Computed values

F + Sb system (two neutral atoms in free space), lowest-energy electronic solution found
functional: scalar-relativistic r2SCAN
ε_HOMO(R = 0.2 Å): -7.83 eV
ε_HOMO(R = 0.25 Å): -7.64 eV
ε_HOMO(R = 0.3 Å): -7.25 eV
ε_HOMO(R = 0.35 Å): -6.20 eV
ε_HOMO(R = 0.4 Å): -4.61 eV
ε_HOMO(R = 0.45 Å): -3.50 eV

H + Cl system (two neutral atoms in free space), lowest-energy electronic solution found
functional: scalar-relativistic r2SCAN
ε_HOMO(R = 0.05 Å): -10.58 eV
ε_HOMO(R = 0.07 Å): -10.46 eV
ε_HOMO(R = 0.1 Å): -10.33 eV
ε_HOMO(R = 0.125 Å): -10.28 eV
ε_HOMO(R = 0.15 Å): -10.25 eV
ε_HOMO(R = 0.2 Å): -10.22 eV

Be + Co system (two neutral atoms in free space), lowest-energy electronic solution found
functional: scalar-relativistic r2SCAN
ε_HOMO(R = 0.8 Å): -3.68 eV
ε_HOMO(R = 0.9 Å): -4.24 eV
ε_HOMO(R = 1 Å): -3.80 eV
ε_HOMO(R = 1.1 Å): -4.80 eV
ε_HOMO(R = 1.2 Å): -5.11 eV
ε_HOMO(R = 1.3 Å): -4.77 eV

Co + Kr system (two neutral atoms in free space), lowest-energy electronic solution found
functional: scalar-relativistic r2SCAN
ε_HOMO(R = 2 Å): -3.83 eV
ε_HOMO(R = 2.2 Å): -4.06 eV
ε_HOMO(R = 2.4 Å): -4.00 eV
ε_HOMO(R = 2.6 Å): -3.94 eV
ε_HOMO(R = 2.8 Å): -3.95 eV